First-principles data

| crystal | symmetry | system | functional | remark | result |
|---|---|---|---|---|---|
| Hf2RuCu | Fm-3m | +1.6% uniaxial strain along [110], other dimensions held | r²SCAN | without LO-TO splitting | top zone-centre optical mode 159 1/cm |
| rhombohedral ordered Cd₀.₈Zn₀.₂Se₀.₄Te₀.₆ | R3m, rhombohedral | - | GGA-PBEsol | - | c33 79.12 GPa; c44 13.41 GPa; νH 0.346; longitudinal wave velocity of the polycrystalline aggregate 3.425 km/s; speed of sound (shear waves, polycrystal) 1.661 km/s; θD from the mean sound velocity 178.0 K |